DFT results

formula	system	theory	remark	⁷¹Ga C_Q [MHz]
InGaZnO₄ quenched into the amorphous state at 3 K ps⁻¹	Ga atom (bonded to 4 O; 2.43 Å from the defect) at an O vacancy holding one H (charge -1; as H on metal; the missing O was bonded to 3 Ga; nearest metals Ga at 1.9 Å, Ga at 2.4 Å, Ga at 2.5 Å, Ga at 2.7 Å and Zn at 3.4 Å)	HSE06 on r²SCAN geometries	such values missed their lab check; a learned potential made the glass; it may ionize in a larger cell; metals trap two of the electrons, and in HSE06 such forms are almost never as stable as charge +1	18.7